Simulation summary

| formula | symmetry | system | theory | remark | result |
|---|---|---|---|---|---|
| strontium titanate (SrTiO3) | Amm2, No. 38 | +3% uniaxial strain along [001] | rigid-ion Morse (force field) | doubtful | energy relative to the unstrained structure 8.034 meV per atom; applied uniaxial stress (σ > 0 for tension) 6.999 GPa |
| ReSSe | R3m, No. 160 | - | optB88-vdW | without LO-TO splitting | highest Γ-point phonon frequency 351 cm^-1 |
| Ti2TaWAl8 | Imm2, No. 44 | -0.75% uniaxial strain along [100] | GGA-PBEsol | - | N(E) within ~0.4 eV of EF 0.491 states/eV per atom; energy relative to the unstrained structure 0.450 meV per atom; applied uniaxial stress (σ > 0 for tension) -1.171 GPa |
| K4SnS4 | P-43m, No. 215 | -1.5% biaxial strain in the (001) plane | PET-MAD-S 1.6 (machine-learned potential) | - | mean atomic volume 30 Å3/atom |
| Ruddlesden-Popper Sr2SnO4 | I4/mmm | +2% biaxial strain in the (001) plane | CHGNet 0.3.0 (machine-learned potential) | - | mean atomic volume 16 Å3/atom |
| ordered Ta0.5Nb0.5N | P-6, No. 174 | - | GGA-PBE | - | heat of formation -1.2 eV per atom |
| GaNbC2 | P63mc, No. 186 | - | GGA-PBE | without LO-TO splitting | highest Γ-point phonon frequency 798 cm^-1 |
| InGaAl2Sb4 | P1 | P1 order with 58% unlike pairs | GGA-PBEsol | - | directionally averaged hole effective mass (harmonic mean) 0.087 m0; energy difference ΔE with respect to the Cm arrangement having 46% dissimilar-atom pairs -0.448 meV per atom |